rMS-RPBEl gives orthorhombic CsKNa2C4 [Pmm2] an average electron effective mass of 1.12 m₀.